PET-OMAD-S (machine-learned potential) predicts that Ag$_2$HgSnSTe$_3$ (space group Cc) has a heat of formation of -0.11 eV/atom.
r²SCAN predicts that AuAlO$_2$ (space group I-42d) has an average volume per atom of 12.9 Å3/atom.
LDA predicts that Ni$_2$Cu$_7$Sn$_3$ (space group P3m1) has a density of electronic states g(E) within roughly 0.4 eV on either side of the Fermi level of 0.317 states/eV per atom.
Experimentally, CoAl (Pm-3m) has a bulk modulus of 162 GPa (CsCl type). SevenNet-0 (machine-learned potential) gives B2 CoAl (space group Pm-3m) a bulk modulus of 193 GPa.